DFT results

Task: estimate the ωB97M-V without VV10//ωB97X-D3(BJ) result for gaseous Y(OMe) (name: methoxoyttrium).
Answer: permanent dipole moment 0.49 D

Q: What does ωB97M-V without VV10//ωB97X-D3(BJ) give for gaseous AlH2(NH3) (name: amminedihydridoaluminium)?
A: The permanent dipole moment is 5.28 D.